Calculated properties

formula & symmetry & system & method & remark & result \\
\hline
diamond (C) & - & Os substitutional, N↑ − N↓ equivalent to 1 μB at q = +1 and 0 μB at q = 0 & DD-r2SCAN & such values missed their lab check & luminescence band width at 0 K for capture of an electron by the defect with charge +1 0.17 eV; emission FWHM at 0 K for hole capture in charge state 0 0.15 eV \\
InGaZnO4 & P2/m & W on In's site, with its cations ordered, on the In site with 6 O neighbours at a mean 2.19 Å, net spin 1 μB at charge +2 and 2 μB at charge +1 & HISS & such values missed their lab check & emission FWHM at 0 K for hole capture in charge state +1 0.51 eV \\
β-Si₃N₄ & - & nitrogen–silicon divacancy, N sublattice position coordinated by 3 Si atoms, mean separation 1.73 Å, total spin magnetization 0 μB (charge state -1), 1 μB (charge state -2), metastable state of the -1 defect & HSE06 & a lower electronic state was found; one charge is never the lowest (negative U); such values missed their lab check & luminescence band width at 0 K for capture of an electron by the defect with charge -1 0.48 eV \\
4H-SiC & - & Ca substitutional on Si, at the k site of Si, total magnetic moment 2 μ_B for q = 0 and 1 μ_B for q = -1 & r2SCAN & the spin is unsure; such values missed their lab check & luminescence band width at 0 K for capture of an electron by the defect with charge 0 0.28 eV; emission FWHM at 0 K for hole capture in charge state -1 0.30 eV \\
Si & - & Mg interstitial, N↑ − N↓ equivalent to 0 μB at q = +2 and 1 μB at q = +1 & r2SCAN & depends on the cell's size; such values missed their lab check & luminescence band width at 0 K for capture of an electron by the defect with charge +2 0.03 eV; emission FWHM at 0 K for hole capture in charge state +1 0.03 eV \\
monoclinic Ga₂O₃ & - & C substitutional on O, 3-fold Ga-coordinated O site, mean distance 1.87 Å, total magnetic moment 1 μB for q = +1 and 0 μB for q = 0 & DD-r2SCAN & one charge is never the lowest (negative U); such values missed their lab check & luminescence band width at 0 K for capture of an electron by the defect with charge +1 0.66 eV \\
monoclinic HfO2 & P21/c & interstitial H next to interstitial H, net spin 0 μB at charge +2 and 1 μB at charge +1 & HSE06 & one charge is never the lowest (negative U); the pair isn't bound at some charges; the host also self-traps holes; such values missed their lab check & emission FWHM at 0 K for hole capture in charge state +1 0.54 eV \\
α-quartz SiO₂ & P3₂21, no. 154 & Cd substitutional on Si, N↑ − N↓ equivalent to 1 μB at q = +1 and 0 μB at q = 0 & HSE06 & it has rearranged away from the named sites; the same atoms are lower as another defect; such values missed their lab check & luminescence band width at 0 K for capture of an electron by the defect with charge +1 0.61 eV \\